[r²SCAN+rVV10] TaCoAs2 in Pnma, no. 62: max. atomic moment = 0.98 μ_B, volume magnetization μ_0M = 0.00 T, unsigned degree of spin polarisation at E_F = 0.00 %, energy gain of the FM state over the most stable alternative spin configuration = -17 meV per magnetic atom
[r²SCAN] (1 1 0) Ni2RhIn3 surface in Cmmm, no. 65, spin polarization neglected: electron work function = 4.13 eV
[GGA-PBEsol] MoCrInC in P-6m2, no. 187: atomic volume = 13.4 Å3/atom
[r²SCAN] K2CuCo2(SH)S3 in Aem2, no. 39: net magnetic moment μ = 0.00 μB per atom